{"compound": "InGaZnO4", "space_group": "P2/m", "system": "Ga on Zn's site next to a vacancy of O, with its cations ordered, on the O site with 3 In + 1 Zn neighbours at a mean 2.12 Å, net spin 1 μB at charge +2 and 0 μB at charge +1, in a metastable form at charge +1", "method": "HISS", "remark": "one charge is never the lowest (negative U); the pair isn't bound at some charges; one vibration describes it poorly; such values missed their lab check", "Huang–Rhys factor S for relaxation in charge state +2 from the geometry of charge state +1": 52, "ħω_eff, charge state q = +2, along the +2/+1 configuration coordinate [meV]": 30, "Huang–Rhys factor S for relaxation in charge state +1 from the geometry of charge state +2": 43, "ħω_eff, charge state q = +1, along the +2/+1 configuration coordinate [meV]": 23, "emission linewidth at 0 K for hole capture by the +1 charge state [eV]": 0.44}
{"compound": "amorphous Al2O3 surface with an OH density of 7.2 nm⁻²", "system": "MoCl5 adsorbed on a full inhibitor layer of ethanol (bound by EtOH + OH* → C2H5O* + H2O; 5.4 per nm²), 1.11 nm² cell", "method": "r2SCAN+rVV10", "remark": "one patch of a glass that a learned potential made; the slab has a lower form", "minimum interatomic distance between Cl of the adsorbed molecule and H of the substrate surface [Å]": 1.96, "shortest molybdenum–oxygen distance, from the molecule to an inhibitor [Å]": 2.03, "Δz of the precursor's Mo from the undisturbed layer's top heavy atom, positive above it [Å]": -1.0, "net QTAIM (Bader) charge of the adsorbed species [e]": -0.35}
{"compound": "aqueous species Al(C3H5O3)(H2O)4²⁺", "system": "octahedral, singlet, ligand bound by 1 alcohol OH and 1 carboxyl O, protonated at coordinated alcohol O; ligand, in any protonation state: L-lactate", "method": "B3LYP-D4/C-PCM with no outer waters", "distance from the Al center to the coordinated carboxyl oxygen [Å]": 1.840, "bond length from Al to the ligand's alcohol OH [Å]": 1.904, "shortest Al–Ow bond distance [Å]": 1.895, "maximum Al–O distance to coordinated water [Å]": 1.934}
{"compound": "zinc-blende SiGe", "space_group": "F-43m", "system": "interstitial Si, an ordered alloy, net spin 1 μB at charge +1 and 0 μB at charge 0", "method": "DFT (r2SCAN)", "remark": "one charge is never the lowest (negative U); one charge would lose its carrier to a band; such energies were too low in their lab check", "photon energy of vertical emission on electron capture at charge +1, if radiative [eV]": 0.41, "vertical absorption energy for exciting a valence band electron to the defect at charge +1 [eV]": 0.36}
{"compound": "isolated neutral Cr–Hg diatomic system", "system": "lowest electronic state found, relative to the separate atoms", "method": "scalar-relativistic PBE0", "remark": "not checked against measurements", "pair potential V(r) at r = 0.7 Å [eV]": 755.1, "pair potential V(r) at r = 0.8 Å [eV]": 442.2, "pair potential V(r) at r = 0.9 Å [eV]": 270.7, "pair potential V(r) at r = 1 Å [eV]": 171.6, "pair potential V(r) at r = 1.1 Å [eV]": 111.9, "pair potential V(r) at r = 1.2 Å [eV]": 75.18}
{"compound": "gas-phase dissociative electron attachment e⁻ + MgEt2 → MgEt⁻ + C2H5", "method": "r2SCAN-D4//ωB97X-D3(BJ)", "remark": "not checked against measurements", "Eth (thermochemical, 0 K) [eV]": 1.28}
{"compound": "a single O adatom on Ag(111)", "method": "r2SCAN+rVV10", "remark": "not checked against measurements", "Ead, free-atom reference (negative for exothermic adsorption) [eV]": -3.326}
{"compound": "gas-phase dissociation SnCl3(OiPr) → SnCl2(OiPr) + Cl", "method": "B2GP-PLYP-D3(BJ)//ωB97X-D3(BJ)", "remark": "not checked against measurements", "bond dissociation energy D_0 [eV]": 3.54}
{"compound": "isolated neutral Se–I diatomic system", "system": "lowest electronic state found, classical scattering by the repulsive part of the potential, by centre-of-mass energy", "method": "scalar-relativistic MP2", "remark": "not checked against measurements", "cross section for momentum transfer at an energy of 100 eV [Å²]": 5.17, "cross section for momentum transfer at an energy of 300 eV [Å²]": 3.21}
{"compound": "MoO2Br2* → MoO2Br* + Br* on the Si-terminated (10-11) surface of hexagonal MoSi2", "method": "r2SCAN+rVV10//rev-vdW-DF2", "remark": "this method puts whole depositions too far uphill; the surface itself rearranges", "reaction energy at infinite separation of the adsorbed species [eV]": -0.55}
{"compound": "amorphous Si2N2O (1.7 NH2/nm², 3.4 OH/nm², 3.4 NH/nm²)", "system": "reaction N-H* + PH2(tBu) → N-PH(tBu)* + H2 (PH2(tBu) = (tert-butyl)phosphine), 1.18 nm² cell", "method": "ωB97M-V//r2SCAN+rVV10", "remark": "not checked against measurements; its edge-sharing tetrahedra may be unusually reactive; one patch of a glass that a learned potential made; the gaseous product is hardly bound there; the slab has a lower form", "reaction energy to the adsorbed products, relative to the separated reactants [eV]": -0.01}
{"compound": "Ga2O3 in the amorphous phase", "system": "O atom (bonded to 3 Ga; 2.76 Å from the defect) at an O vacancy holding two H (charge +2; as one H on metal and a hydroxyl; the missing O was bonded to 4 Ga; nearest metals Ga at 1.8 Å, Ga at 2.1 Å, Ga at 2.2 Å, Ga at 2.4 Å and Ga at 3.3 Å)", "method": "DFT (r2SCAN)", "remark": "not checked against measurements; a learned potential made the glass; without the cell's charged background, about 0.2 eV higher per unit of positive charge; with the core hole its sign may differ", "initial-state O 1s core-level shift (CLS) from the mean O binding energy in the defect-free film [eV]": 0.52, "initial-state contribution to the O 1s binding energy shift, referenced to the same atom with no defect present [eV]": 0.44}